First-principles data

TASK on r2SCAN geometries run on 4H-SiC:Bi (P63mc, [Bi] = 3.0×10²¹ cm⁻³, 6.25% of C sites), periodic array of neutral dopants, site beside 4 Si (hexagonal), at the undoped r2SCAN lattice, site symmetry 3m, no spin-orbit coupling (remark: not checked against measurements; another form is close in energy, and other methods may prefer it; the valence band edge is ill-defined) finished: calculated mean energy of the majority-spin Bi p level in the gap (above the valence band edge) = 0.24 eV, calculated bottom of the majority-spin Bi p level in the gap (above the valence band edge) = -0.040 eV, calculated top of the majority-spin Bi p level in the gap (above the valence band edge) = 0.54 eV, degree of filling of the majority-spin bismuth p level in the forbidden gap = 100 %, share on Bi of the majority-spin Bi p level in the gap = 34 %